DFT results

1. amorphous InGaZnO4, Zn atom (bonded to 3 O; to 4 O without the defect; 2.24 Å from the defect) at an O vacancy (charge 0; the missing O was bonded to 1 In, 1 Ga and 1 Zn; nearest metals In at 1.6 Å, Ga at 1.7 Å, Zn at 2.2 Å, Zn at 3.0 Å and Ga at 3.6 Å): r²SCAN (remark: such values missed their lab check; a learned potential made the glass) QCC C_Q for Zn-67 48.3 MHz, electric field gradient asymmetry parameter 0.41